Calculated properties

1. ThPd3S4 (space group Pm-3n, no. 223): r²SCAN magnetic moment 0.00 μB/atom
2. Pd2Zr3NaN (space group Fd-3m, no. 227): GGA-PBEsol magnetic moment 0.00 μB/atom
3. In5Pt3 (space group P4/nmm, no. 129): r²SCAN magnetic moment 0.00 μB/atom
4. α-Gd2Si2O7: r²SCAN (remark: the magnetic order is undecided) magnetic moment 0.00 μB/atom
5. ScCoSb (space group F-43m): r²SCAN magnetic moment 0.00 μB/atom
6. Pb5Hf4ZrO15 (space group R-3): r²SCAN magnetic moment 0.00 μB/atom
7. Zn3CuLi2Rb3TeS5 (space group Imm2, no. 44): r²SCAN+rVV10 magnetic moment 0.00 μB/atom
8. AlIn15Y16O48 (space group P-1, no. 2): HSE magnetic moment 0.00 μB/atom
9. HgZn11Ga2Al2S16Cl4 (space group P-4): r²SCAN+rVV10 magnetic moment 0.00 μB/atom
10. SnCa4Se5 (space group I4/m, no. 87): r²SCAN+rVV10 magnetic moment 0.00 μB/atom
11. Ca2Bi12Se7S14 (space group R-3): r²SCAN+rVV10 magnetic moment 0.00 μB/atom
12. Ag5W3V10Ti2 (space group P4/nmm, no. 129): r²SCAN magnetic moment 0.00 μB/atom
13. Mg5Sc (space group P-3m1, no. 164): r²SCAN magnetic moment 0.00 μB/atom
14. Ta3Nb4B4C4 (space group Immm): r²SCAN magnetic moment 0.00 μB/atom
15. YMn11Ge11O36B (space group P1, no. 1): HSE (remark: the magnetic order is undecided) magnetic moment 0.08 μB/atom
16. CsLi2BaPt2 (space group P4/nmm): r²SCAN+rVV10 magnetic moment 0.00 μB/atom
17. LiCaB10 (space group Cmmm): r²SCAN magnetic moment 0.00 μB/atom
18. CuSm2RbS4 (space group Cmcm, no. 63): r²SCAN+rVV10 (remark: 4f moments left out) magnetic moment 0.00 μB/atom
19. LiTiPd2 (space group Fm-3m): r²SCAN magnetic moment 0.00 μB/atom
20. BiLi2SbO6 (space group C2, no. 5): HSE magnetic moment 0.00 μB/atom
21. RhFe3NbZr (space group R3m, no. 160): r²SCAN magnetic moment 0.00 μB/atom
22. ScHf3Pt4Ge4 (space group P-43m): r²SCAN magnetic moment 0.00 μB/atom
23. Ta2Sc5C6Br (space group R-3m, no. 166): r²SCAN magnetic moment 0.00 μB/atom
24. rutile TiO2: r²SCAN+rVV10 magnetic moment 0.00 μB/atom